Relaxed structures from a DFT study of interstitial Mg at the perfect basal screw dislocation in AlN (P63mc)

They can include metastable forms and reference structures, such as a clean host or a free molecule. Learned potentials proposed many of the starting structures, and made any amorphous part.

The defect in the dipole's cell (Al288MgN288, charge -1, net moment 1 μB), relaxed in r2SCAN:
577
Lattice="16.2484 -14.9327 1.5532 16.1962 14.9327 -1.5536 0 0 12.4276" pbc="T T T"
N 22.713 7.223 -0.6
Al 10.135 7.749 -0.642
Al 22.709 5.332 -0.51
N 11.93 7.162 -0.461
Al 20.921 7.789 -0.458
Al 11.945 10.223 -0.474
N 20.918 4.724 -0.368
Al 11.943 5.271 -0.407
N 17.327 7.177 -0.367
Al 15.533 7.761 -0.369
N 15.539 9.652 -0.366
N 20.928 9.684 -0.439
Al 17.329 10.254 -0.35
N 15.537 4.681 -0.297
Al 17.328 5.283 -0.304
N 17.336 12.148 -0.272
N 11.927 2.183 -0.181
N 17.319 2.198 -0.154
Al 15.53 2.786 -0.157
Al 20.906 2.828 -0.244
Al 15.544 12.739 -0.247
Al 17.341 0.3 0.035
Al 22.701 0.365 0.012
N 15.557 -0.298 0.087
N 20.95 -0.288 0.053
Al 11.959 0.282 0.147
Mg 25.396 0.269 0.062
Al 15.557 -2.197 0.238
N 3.777 2.199 0.193
Al 20.953 -2.193 0.275
Al 29.087 2.81 0.315
N 11.963 -2.801 0.358
N 22.738 -2.768 0.435
N 10.202 -0.313 0.351
Al 22.752 -4.673 0.526
Al 10.178 -2.199 0.514
Al 7.441 2.781 0.508
N 7.439 4.677 0.56
N 10.163 -5.263 0.666
N 25.415 2.318 0.689
Al 25.436 5.307 0.762
N 26.395 -5.294 0.865
Al 9.226 5.263 0.928
N 9.216 7.161 0.903
Al 23.634 7.792 0.929
Al 6.531 -4.663 0.96
N 6.521 -2.763 0.981
Al 26.444 -2.189 1.017
N 23.631 4.741 1.027
Al 23.661 2.834 1.104
N 20.018 7.196 1.111
Al 12.842 7.746 1.1
N 12.853 9.628 1.087
Al 20.022 10.261 1.132
N 28.217 -2.834 1.198
Al 4.731 -2.196 1.191
N 9.178 2.181 1.222
N 12.846 4.679 1.176
Al 14.64 5.27 1.242
Al 20.017 5.301 1.186
N 14.636 7.162 1.184
Al 18.224 7.772 1.182
N 18.229 9.666 1.196
Al 14.639 10.24 1.188
Al 6.484 0.321 1.317
N 19.998 2.206 1.331
N 18.226 4.696 1.257
N 14.656 12.13 1.285
Al 18.23 12.74 1.293
N 26.589 -0.394 1.419
N 4.723 -0.298 1.392
N 14.625 2.19 1.413
Al 12.838 2.785 1.357
Al 18.216 2.797 1.378
N 31.816 -0.298 1.487
Al 1.14 0.303 1.494
Al 28.249 0.294 1.511
N 18.242 -0.297 1.604
Al 14.65 0.289 1.625
Al 20.025 0.311 1.569
N 14.677 -12.727 1.744
Al 18.241 -12.137 1.724
N 12.873 -0.307 1.716
N 23.768 -0.283 1.676
N 14.659 -2.791 1.813
N 20.029 -2.798 1.823
Al 18.246 -2.197 1.771
Al 4.682 2.8 1.785
N 18.255 -10.24 1.858
Al 20.046 -9.652 1.918
Al 14.672 -9.648 1.907
N 14.664 -7.751 1.94
Al 18.252 -7.17 1.92
N 18.251 -5.277 1.89
Al 14.66 -4.687 1.917
Al 20.045 -4.693 1.929
Al 12.867 -2.204 1.88
Al 9.224 0.267 1.897
N 6.44 2.177 1.936
N 28.166 2.213 1.862
N 12.887 -10.225 2.018
N 20.046 -7.763 1.982
Al 12.868 -7.163 2.038
N 12.869 -5.27 2.026
Al 23.684 -2.21 1.995
N 23.667 -5.315 2.098
N 9.237 -2.774 2.117
Al 6.503 5.257 2.102
Al 23.663 -7.203 2.175
Al 9.248 -4.677 2.231
Al 26.383 2.847 2.166
N 9.227 -7.723 2.262
N 26.376 4.734 2.281
Al 25.455 -4.725 2.385
N 7.448 -5.239 2.495
N 25.432 -2.851 2.455
Al 7.455 -2.188 2.523
N 10.155 4.676 2.531
N 22.717 7.2 2.503
Al 10.132 7.756 2.472
Al 22.721 5.3 2.584
N 11.927 7.167 2.648
Al 20.926 7.781 2.65
Al 11.956 10.203 2.635
N 3.824 -2.777 2.745
N 7.505 -0.29 2.727
N 22.671 2.179 2.705
N 20.924 4.707 2.734
Al 11.941 5.273 2.701
N 17.326 7.175 2.741
Al 15.533 7.758 2.74
N 15.539 9.65 2.743
N 20.932 9.679 2.669
Al 29.118 -2.198 2.787
Al 25.506 0.282 2.755
Al 10.151 2.791 2.762
Al 20.911 2.805 2.848
N 15.536 4.68 2.811
Al 17.327 5.281 2.804
Al 17.328 10.252 2.758
N 17.334 12.146 2.836
N 11.927 2.185 2.927
Al 15.542 12.736 2.862
N 2.041 -0.295 3.02
N 29.175 -0.313 3.025
Al 3.816 0.31 2.996
N 17.315 2.194 2.951
Al 15.528 2.785 2.95
N 20.923 -0.315 3.137
Al 17.336 0.296 3.139
Al 22.699 0.287 3.099
Al 30.915 0.299 3.07
N 15.553 -0.3 3.193
N 17.355 -12.732 3.263
Al 15.565 -12.136 3.311
N 17.347 -2.791 3.339
Al 15.557 -2.199 3.346
Al 11.96 0.283 3.255
N 3.78 2.2 3.303
N 15.57 -10.24 3.446
Al 17.358 -9.651 3.423
Al 17.353 -4.687 3.436
Al 20.933 -2.217 3.367
Al 29.058 2.778 3.43
N 20.954 -10.237 3.475
N 17.355 -7.757 3.472
Al 15.559 -7.17 3.492
N 15.56 -5.275 3.472
N 20.937 -5.308 3.502
N 22.691 -2.872 3.487
N 11.963 -2.801 3.467
N 10.203 -0.311 3.459
Al 11.969 -9.645 3.6
N 11.955 -7.747 3.603
Al 20.946 -7.195 3.552
Al 11.96 -4.694 3.586
Al 22.73 -4.742 3.61
Al 10.178 -2.197 3.622
Al 7.441 2.783 3.617
N 22.748 -7.779 3.716
N 25.397 2.142 3.665
N 7.439 4.679 3.669
Al 10.154 -7.165 3.789
N 10.163 -5.263 3.775
Al 25.437 5.272 3.856
N 26.387 -5.275 3.983
Al 26.445 -2.32 3.987
Al 9.225 5.267 4.037
N 9.214 7.167 4.011
Al 23.638 7.783 4.027
Al 6.531 -4.66 4.069
N 6.521 -2.762 4.09
N 26.52 -0.47 4.112
N 23.639 4.686 4.119
Al 23.647 2.77 4.165
N 20.018 7.188 4.214
Al 12.841 7.745 4.213
N 12.851 9.627 4.202
Al 20.022 10.259 4.238
N 28.219 -2.855 4.297
Al 4.731 -2.195 4.3
N 9.178 2.182 4.329
N 12.846 4.682 4.285
Al 20.017 5.291 4.285
N 14.635 7.162 4.293
Al 18.225 7.769 4.288
N 18.229 9.664 4.304
Al 14.638 10.238 4.297
Al 6.485 0.322 4.427
N 19.997 2.195 4.425
N 18.225 4.691 4.362
Al 14.64 5.27 4.351
N 14.647 12.127 4.391
Al 18.227 12.74 4.401
N 4.725 -0.299 4.502
N 14.627 2.19 4.522
Al 12.838 2.787 4.466
Al 18.217 2.792 4.481
N 31.815 -0.302 4.596
Al 28.181 0.245 4.579
Al 1.137 0.301 4.603
N 23.583 -0.47 4.655
N 18.232 -0.302 4.706
Al 14.652 0.289 4.733
Al 20.015 0.296 4.661
Al 18.244 -12.138 4.837
N 12.875 -0.307 4.824
N 14.665 -12.732 4.854
N 14.659 -2.794 4.921
N 20.035 -2.803 4.937
Al 18.249 -2.2 4.879
Al 4.684 2.801 4.895
N 18.256 -10.242 4.969
Al 14.66 -9.66 5.017
Al 20.046 -9.655 5.031
N 14.657 -7.761 5.048
Al 18.251 -7.172 5.031
N 18.25 -5.278 5
Al 14.658 -4.691 5.025
Al 20.046 -4.698 5.039
Al 12.868 -2.203 4.988
Al 9.225 0.269 5.005
N 6.441 2.177 5.045
N 28.106 2.152 4.967
N 12.872 -10.254 5.129
N 20.043 -7.768 5.096
Al 12.859 -7.177 5.148
N 12.867 -5.281 5.134
Al 23.557 -2.332 5.057
N 23.667 -5.29 5.214
N 9.236 -2.775 5.225
Al 6.505 5.264 5.212
Al 23.666 -7.19 5.29
Al 9.248 -4.676 5.338
Al 26.296 2.7 5.286
N 9.229 -7.752 5.362
Al 25.36 -0.355 5.448
N 26.348 4.644 5.362
Al 25.449 -4.679 5.503
N 25.407 -2.738 5.535
N 7.451 -5.247 5.597
Al 7.456 -2.187 5.631
N 10.155 4.677 5.638
N 22.716 7.196 5.593
Al 10.126 7.771 5.579
Al 22.713 5.299 5.668
Al 11.948 10.214 5.746
N 7.506 -0.29 5.835
N 22.685 2.187 5.792
N 20.92 4.7 5.833
Al 11.939 5.278 5.81
N 11.921 7.174 5.758
N 17.326 7.174 5.847
Al 15.532 7.76 5.848
Al 20.926 7.778 5.752
N 20.932 9.676 5.774
N 3.822 -2.779 5.852
Al 29.104 -2.21 5.896
Al 10.151 2.792 5.869
Al 20.91 2.795 5.939
N 15.538 4.68 5.919
Al 17.329 5.279 5.91
N 15.536 9.652 5.853
Al 17.326 10.253 5.865
N 17.326 12.148 5.943
N 11.927 2.185 6.034
Al 15.531 12.738 5.967
N 2.036 -0.296 6.129
N 29.14 -0.326 6.096
Al 3.812 0.309 6.105
Al 22.707 0.286 6.141
N 17.323 2.194 6.06
Al 15.533 2.784 6.058
N 20.902 -0.302 6.225
Al 17.345 0.294 6.248
Al 30.884 0.295 6.161
N 15.558 -0.3 6.302
N 17.348 -12.733 6.371
Al 15.554 -12.141 6.418
N 17.35 -2.788 6.45
Al 11.96 0.284 6.362
N 3.777 2.2 6.41
Al 17.353 -9.653 6.531
Al 17.353 -4.685 6.545
Al 15.559 -2.199 6.454
Al 20.94 -2.198 6.485
Al 29.022 2.776 6.526
N 15.565 -10.244 6.554
N 20.957 -10.235 6.585
N 17.353 -7.758 6.581
Al 15.556 -7.174 6.598
N 15.561 -5.277 6.579
N 20.941 -5.302 6.614
N 22.7 -2.864 6.643
N 11.962 -2.803 6.573
N 10.204 -0.312 6.566
Al 11.936 -9.68 6.702
N 11.942 -7.77 6.709
Al 20.948 -7.189 6.662
Al 11.957 -4.696 6.69
Al 22.733 -4.728 6.749
Al 10.178 -2.197 6.729
Al 7.441 2.783 6.724
N 22.751 -7.769 6.827
N 7.44 4.68 6.776
Al 10.148 -7.176 6.893
N 10.161 -5.271 6.878
N 26.523 -0.463 7.01
N 25.344 2.388 6.969
Al 25.433 5.231 6.956
N 26.375 -5.252 7.084
Al 9.225 5.271 7.142
N 9.214 7.17 7.116
Al 23.64 7.766 7.129
Al 6.533 -4.667 7.174
N 6.521 -2.767 7.196
Al 26.433 -2.271 7.199
N 23.596 4.758 7.231
Al 23.574 2.879 7.289
N 20.02 7.188 7.319
Al 12.838 7.753 7.323
N 12.845 9.636 7.312
Al 20.021 10.26 7.343
N 28.212 -2.846 7.412
Al 4.731 -2.197 7.405
N 9.177 2.18 7.435
N 12.846 4.681 7.39
Al 20.021 5.29 7.39
N 14.632 7.165 7.4
Al 18.226 7.769 7.393
N 18.229 9.665 7.409
Al 14.632 10.245 7.406
Al 6.484 0.322 7.533
N 20.017 2.205 7.542
N 18.229 4.691 7.469
Al 14.64 5.272 7.457
N 14.636 12.139 7.501
Al 18.225 12.741 7.504
N 4.725 -0.3 7.607
Al 25.115 0.556 7.635
N 14.628 2.19 7.629
Al 12.84 2.787 7.572
Al 18.228 2.792 7.59
N 23.432 -0.394 7.743
N 31.786 -0.298 7.696
Al 1.119 0.301 7.706
Al 28.124 0.265 7.651
N 18.248 -0.294 7.821
Al 14.655 0.289 7.84
Al 20.041 0.304 7.772
Al 18.241 -12.138 7.943
N 12.877 -0.308 7.931
N 14.637 -12.734 7.953
N 14.66 -2.793 8.028
Al 18.253 -2.192 7.989
Al 4.683 2.801 8.001
N 18.256 -10.241 8.075
Al 14.649 -9.662 8.119
Al 20.046 -9.651 8.14
Al 18.253 -7.168 8.138
N 18.255 -5.272 8.108
Al 14.658 -4.69 8.13
Al 20.05 -4.684 8.148
N 20.041 -2.786 8.054
Al 12.868 -2.205 8.094
Al 9.224 0.268 8.111
N 28.096 2.184 8.081
N 12.858 -10.254 8.229
N 14.653 -7.762 8.153
N 20.046 -7.761 8.207
Al 12.856 -7.177 8.245
N 12.866 -5.281 8.234
Al 23.639 -2.212 8.194
N 6.44 2.176 8.15
N 23.673 -5.277 8.339
N 9.236 -2.778 8.33
Al 6.505 5.263 8.317
Al 23.668 -7.176 8.406
Al 9.246 -4.681 8.443
N 9.233 -7.772 8.46
Al 26.322 2.835 8.487
N 26.367 4.742 8.509
Al 25.462 -4.66 8.636
N 7.451 -5.257 8.701
N 25.442 -2.754 8.703
Al 7.455 -2.189 8.736
N 10.155 4.675 8.743
N 22.713 7.22 8.711
Al 10.13 7.765 8.687
Al 22.704 5.332 8.797
N 7.505 -0.292 8.941
N 22.701 2.233 8.946
N 20.917 4.715 8.949
Al 11.94 5.275 8.916
N 11.924 7.167 8.864
Al 20.922 7.787 8.859
N 20.929 9.682 8.881
Al 11.935 10.241 8.853
N 3.82 -2.778 8.957
Al 29.088 -2.197 9.007
Al 10.151 2.791 8.974
N 15.539 4.681 9.024
Al 17.33 5.281 9.016
N 17.327 7.176 8.953
Al 15.533 7.762 8.953
N 15.537 9.655 8.956
Al 17.326 10.254 8.97
N 17.328 12.15 9.047
N 11.927 2.184 9.139
Al 20.914 2.813 9.066
Al 15.534 12.742 9.072
N 2.031 -0.294 9.228
N 29.076 -0.303 9.203
Al 3.809 0.308 9.207
N 17.326 2.197 9.167
Al 15.534 2.785 9.164
Al 22.71 0.328 9.294
Al 30.856 0.295 9.262
N 15.562 -0.298 9.409
N 20.925 -0.282 9.376
Al 17.349 0.299 9.357
N 17.338 -12.733 9.473
Al 15.543 -12.142 9.515
Al 11.96 0.282 9.468
N 3.775 2.198 9.513
Al 17.351 -9.651 9.633
N 17.352 -2.784 9.556
Al 15.56 -2.197 9.559
Al 20.951 -2.181 9.598
Al 29.045 2.801 9.625
N 15.561 -10.244 9.654
N 20.957 -10.236 9.691
N 17.353 -7.755 9.686
Al 15.557 -7.17 9.7
N 15.562 -5.273 9.683
N 20.959 -5.276 9.72
Al 17.355 -4.681 9.651
N 11.962 -2.804 9.678
N 10.203 -0.314 9.672
Al 11.952 -9.643 9.812
N 11.954 -7.745 9.815
Al 20.957 -7.172 9.769
Al 11.956 -4.699 9.794
N 22.734 -2.777 9.775
Al 10.178 -2.199 9.835
Al 7.441 2.779 9.828
N 22.751 -7.772 9.934
Al 22.751 -4.673 9.861
N 7.439 4.673 9.879
Al 10.147 -7.183 9.993
N 10.16 -5.273 9.982
Al 25.323 0.611 9.977
Al 25.435 5.284 10.086
N 26.384 -5.272 10.198
N 25.386 2.482 10.168
Al 9.222 5.265 10.247
N 9.21 7.161 10.222
Al 23.636 7.784 10.245
Al 6.533 -4.67 10.278
N 6.521 -2.768 10.3
Al 26.42 -2.134 10.361
N 23.605 4.783 10.352
N 20.019 7.196 10.429
Al 12.84 7.755 10.423
N 12.849 9.639 10.408
N 28.194 -2.813 10.523
Al 4.731 -2.198 10.51
N 9.177 2.179 10.542
Al 23.598 2.9 10.455
N 12.848 4.677 10.495
Al 20.018 5.3 10.502
N 14.634 7.165 10.505
Al 18.224 7.772 10.501
N 18.229 9.667 10.515
Al 14.636 10.246 10.51
Al 20.021 10.263 10.45
Al 6.483 0.32 10.639
N 18.227 4.697 10.578
Al 14.64 5.272 10.562
N 14.649 12.137 10.607
Al 18.227 12.742 10.61
N 4.723 -0.3 10.711
N 14.628 2.189 10.734
N 20.01 2.216 10.659
Al 12.84 2.785 10.677
Al 18.222 2.799 10.7
N 26.559 -0.352 10.827
N 31.788 -0.294 10.79
Al 1.122 0.303 10.805
N 18.25 -0.291 10.933
Al 14.653 0.289 10.946
Al 20.034 0.32 10.895
Al 28.224 0.322 10.855
Al 18.24 -12.136 11.044
N 12.875 -0.308 11.036
N 23.702 -0.221 10.957
N 14.642 -12.734 11.058
N 14.66 -2.79 11.133
Al 18.254 -2.191 11.096
Al 4.681 2.799 11.104
N 18.256 -10.239 11.177
Al 14.661 -9.65 11.223
Al 20.047 -9.647 11.242
Al 18.254 -7.166 11.241
N 18.257 -5.27 11.212
Al 14.66 -4.685 11.235
N 20.042 -2.782 11.158
Al 12.867 -2.206 11.2
Al 9.223 0.266 11.217
N 28.154 2.239 11.201
N 12.873 -10.231 11.332
N 14.66 -7.753 11.259
N 20.048 -7.755 11.308
N 12.869 -5.269 11.341
Al 20.052 -4.679 11.253
Al 23.686 -2.162 11.315
N 6.439 2.175 11.256
Al 12.865 -7.162 11.352
N 23.674 -5.277 11.439
N 9.237 -2.778 11.436
Al 6.502 5.256 11.418
Al 23.666 -7.176 11.508
Al 9.248 -4.682 11.549
N 9.229 -7.735 11.576
Al 26.39 2.913 11.615
N 26.392 4.8 11.629
Al 25.465 -4.668 11.731
N 7.448 -5.244 11.813
N 25.438 -2.774 11.828
Al 7.455 -2.191 11.842
N 10.155 4.674 11.85
N 7.505 -0.293 12.047
N 3.822 -2.776 12.064
Al 29.105 -2.189 12.114
N 22.679 2.239 12.063
Al 10.151 2.789 12.081
N 2.032 -0.293 12.332
N 29.169 -0.299 12.349
Al 3.81 0.308 12.313
Al 30.915 0.304 12.387
N 17.345 -12.732 12.577
Al 15.554 -12.137 12.619
Al 17.355 -9.65 12.739
N 17.347 -2.786 12.659
N 15.566 -10.239 12.759
N 20.953 -10.239 12.794
N 17.355 -7.755 12.79
Al 15.56 -7.166 12.808
N 15.561 -5.271 12.79
N 20.96 -5.278 12.824
Al 17.354 -4.682 12.756
Al 11.979 -9.62 12.92
N 11.965 -7.727 12.921
Al 20.957 -7.176 12.872
Al 11.959 -4.695 12.904
N 22.747 -7.783 13.032
Al 10.154 -7.169 13.105
